DFT results

Task: estimate the PET-MAD-S 1.6 (machine-learned potential) result for MgHf2Sn in P4/mmm.
Answer: shear modulus (Hill average) 52.65 GPa, Young's modulus (Hill average) 132.4 GPa, elastic constant C11 138.9 GPa, elastic constant C12 79.81 GPa, elastic constant C13 60.42 GPa and elastic constant C33 139.3 GPa

Task: estimate the PET-MAD-S 1.6 (machine-learned potential) result for Y4Sc in I4/m.
Answer: shear modulus (Hill average) 15.55 GPa, Young's modulus (Hill average) 40.91 GPa, elastic constant C11 53.21 GPa, elastic constant C12 25.58 GPa, elastic constant C13 31.86 GPa and elastic constant C33 48.35 GPa

Task: estimate the PET-OMAD-S (machine-learned potential) result for YGaO2S in P4mm.
Answer: shear modulus (Hill average) 53.12 GPa, Young's modulus (Hill average) 137.0 GPa, elastic constant C11 195.5 GPa, elastic constant C12 100.3 GPa, elastic constant C13 56.20 GPa and elastic constant C33 171.6 GPa

Q: What does MACE-MPA-0 (machine-learned potential) give for Nb2VMn in Fm-3m?
A: The shear modulus (Hill average) is 55.02 GPa, the Young's modulus (Hill average) is 150.8 GPa, the elastic constant C11 is 317.8 GPa, the elastic constant C12 is 131.3 GPa, the elastic constant C44 is 38.08 GPa and the Poisson's ratio (Hill average) is 0.370.

Task: estimate the PET-OMAD-S (machine-learned potential) result for AgGaSnS4 in I-4.
Answer: shear modulus (Hill average) 17.86 GPa, Young's modulus (Hill average) 45.53 GPa, elastic constant C11 46.77 GPa, elastic constant C12 21.53 GPa, elastic constant C13 29.26 GPa and elastic constant C33 53.01 GPa

Task: estimate the SevenNet-0 (machine-learned potential) result for Na2Ga2SSe3 in C2.
Answer: shear modulus (Hill average) 7.39 GPa, Young's modulus (Hill average) 20.10 GPa, Poisson's ratio (Hill average) 0.360, longitudinal speed of sound in a polycrystal 3.066 km/s, transverse speed of sound in a polycrystal 1.435 km/s and elastic Debye temperature 161.8 K

Task: estimate the SevenNet-l3i5 (machine-learned potential) result for MoAl2 in Cmmm.
Answer: shear modulus (Hill average) 42.97 GPa, Young's modulus (Hill average) 116.9 GPa, Poisson's ratio (Hill average) 0.360, longitudinal speed of sound in a polycrystal 6.005 km/s, transverse speed of sound in a polycrystal 2.810 km/s and elastic Debye temperature 379.8 K

Q: What does MACE-MPA-0 (machine-learned potential) give for CoNi2Si3P6 in C2?
A: The shear modulus (Hill average) is 24.01 GPa, the Young's modulus (Hill average) is 65.14 GPa, the highest zone-centre vibration of the computed cell is 354.5 cm⁻¹, the energy of mixing from NiSiP2 and CoSiP2 in the P-4m2 structure is -1.095 meV/atom, the Poisson's ratio (Hill average) is 0.357 and the longitudinal speed of sound in a polycrystal is 5.379 km/s.

Q: What does Stillinger-Weber (force field) give for Hg3S2Se in Cmc2_1?
A: The shear modulus (Hill average) is 22.27 GPa, the Young's modulus (Hill average) is 59.71 GPa, the Poisson's ratio (Hill average) is 0.340, the longitudinal speed of sound in a polycrystal is 3.412 km/s, the transverse speed of sound in a polycrystal is 1.679 km/s and the elastic Debye temperature is 189.2 K.

Task: estimate the PET-OMat-S (machine-learned potential) result for Ti2Pt2SnSi in R3m.
Answer: shear modulus (Hill average) 62.68 GPa, Young's modulus (Hill average) 164.6 GPa, elastic constant C11 234.4 GPa, elastic constant C12 106.3 GPa, elastic constant C13 96.81 GPa and elastic constant C33 252.7 GPa

Q: What does PET-MAD-S 1.6 (machine-learned potential) give for HfTaW in Imma?
A: The shear modulus (Hill average) is 96.02 GPa, the Young's modulus (Hill average) is 244.8 GPa, the Poisson's ratio (Hill average) is 0.275, the longitudinal speed of sound in a polycrystal is 4.429 km/s, the transverse speed of sound in a polycrystal is 2.469 km/s and the elastic Debye temperature is 306.2 K.

Task: estimate the PET-MAD-S 1.6 (machine-learned potential) result for ordered GaSb0.2As0.8 in I-4m2.
Answer: shear modulus (Hill average) 38.45 GPa, Young's modulus (Hill average) 95.00 GPa, elastic constant C11 117.2 GPa, elastic constant C12 20.49 GPa, elastic constant C13 42.01 GPa and elastic constant C33 95.12 GPa